First-principles data

- bare Si(100), with buckled dimers (p(2×2)), one impact of a neutral 25 eV Xe atom, incident along the normal, aimed at a point 0.1 Å from the highest Si atom, on a line that passes 0.10 Å from Si at the top and 1.82 Å from Si 1.4 Å below the top, slab at 0 K: PBEsol molecular dynamics (remark: not checked against measurements; one trajectory, not a mean) max. Xe depth relative to the highest host atom (positive below, negative above) 2.24 Å, E_recoil,max (slab atoms) 10.11 eV
- WSe2 monolayer, one impact of a neutral 25 eV Xe atom, incident along the normal, aimed at a point 0.1 Å from the highest W atom, on a line that passes 1.84 Å from Se at the top and 1.87 Å from Se at the top, slab at 0 K: r2SCAN molecular dynamics (remark: one trajectory, not a mean) max. Xe depth relative to the highest host atom (positive below, negative above) -0.55 Å, minimum projectile–Se separation during the impact 2.31 Å, minimum projectile–W separation during the impact 2.38 Å, peak recoil kinetic energy of any single Se atom in the slab 2.59 eV, peak recoil kinetic energy of any single W atom in the slab 1.54 eV